hydrogenated amorphous silicon carbide (SiC:H) with 42% H (modelled as Si40C44H60), reaction Si-Si + HCl → Si-Cl + H-Si of one molecule with one Si-Si bond, at one 2.49 Å bond picked for a low product, with the attacked Si bonded to 1 H, 2 C and 1 Si, and the leaving Si to 3 C and 1 Si at angles of 98°, 107° and 135° to the bond | r2SCAN+rVV10 (remark: this method missed its lab check on reaction energies; the glass is a bond-switching model) | ΔGr (T = 25 °C, pi = 1 bar for every gas) -0.40 eV | ΔGr (T = 400 °C, pi = 1 bar for every gas) 0.23 eV | ΔGr (T = 900 °C, pi = 1 bar for every gas) 1.04 eV
F on O's site in amorphous In-Ga-Zn oxide (In:Ga:Zn = 10:1:1), at an O site originally bonded to In at 2.15 Å, In at 2.15 Å, In at 2.21 Å, In at 2.21 Å | HSE06 (relaxed in HSE06) (remark: a learned potential made the glass; not checked against measurements; one site in one model) | energy change on filling the oxygen vacancy from ½F₂ (charge 0 before and +1 after, Fermi level at the conduction band edge, negative if favourable) -4.51 eV | energy change on filling the oxygen vacancy from ½F₂ (charge +2 before and +1 after, Fermi level at the conduction band edge, negative if favourable) -4.87 eV
gas-phase reaction WF4(OH)2 → WF3(OH)2 + F | ωB97M(2)//PBE0-D3(BJ) | reaction enthalpy for bond cleavage at 298 K 451.2 kJ mol⁻¹
clean (0001) face of Al₂O₃ in the alpha phase, C atom (in CH3; bonded to 3 H, and to Al of the surface) of reacted SiMe3(OH) (split into C2H7OSi (on Al and O) and CH3 (on Al)), coverage 0.73 per nm² | r2SCAN ΔSCF on r2SCAN+rVV10 geometries (remark: its lab check passed, but had no case like this; other products may be lower) | EB(C 1s) (adsorbate-free surface E_vac = 0, calibrated to one experimental line) 288.14 eV
(110)-oriented silicon in which every top surface atom carries one H atom, etch step (*Si)(*SiH)2SiF + HCl(g) → (*Si)(*SiH)SiClF + *SiH2 (HCl breaking the Si-Si chain bond), 1.25 nm² cell | HSE06-D3(BJ)//r2SCAN+rVV10 with a ωB97M-V cluster correction (remark: not checked against measurements) | pre-reaction adsorption energy (negative = favorable) -0.22 eV | E(product) − E(separated reactants) 0.00 eV
the gas-phase reaction SnH3Br → SnH2 + HBr | ωB97M(2)//PBE0-D3(BJ) (remark: not checked against measurements) | ΔH(298 K) of reaction 179.5 kJ mol⁻¹
zinc blende Ge₀.₅Si₀.₅, Ta on the Si site (Ta(Si)), ordered model, charge +1, Ta relaxed off the site, like an interstitial beside a vacancy, no free-carrier scattering, 1e20 defects/cm³ | PBEsol (partly with r2SCAN force constants) + T-matrix and Boltzmann transport (remark: the same calculation in r2SCAN missed its lab check on dopants that give free carriers; from a small supercell, whose images affect the defect strongly; the real, disordered material conducts heat much less well; the force constants are rough) | 300 K lattice thermal conductivity with phonon MFPs boundary-limited to 20 nm 5.15 W/mK | 300 K lattice thermal conductivity with phonon MFPs boundary-limited to 100 nm 7.97 W/mK | 300 K lattice thermal conductivity with phonon MFPs boundary-limited to 1000 nm 11.9 W/mK
InGaZnO₄ (amorphous), O atom (bonded to 2 In and 1 Ga; 2.97 Å from the defect) at interstitial H (charge -1; as H on metal; nearest metals Ga at 1.6 Å, Zn at 2.0 Å, Ga at 2.8 Å, In at 3.0 Å and Ga at 3.3 Å) | DFT-r2SCAN (remark: such values missed their lab check; a learned potential made the glass; usually not the lowest form at this charge; includes a lasting rearrangement of the glass) | ¹⁷O quadrupolar coupling constant C_Q 5.84 MHz | quadrupole asymmetry parameter η 0.45